Formula; Space group; Case; Method; Remark; Substitution energy E_sub [eV]
Fe1 Sn2; Fmmm; substitutional Cd impurity at the Sn site (site 2 of 2), 1 in 24; AM05; doubtful: it includes the strain energy of another functional's geometry; 0.54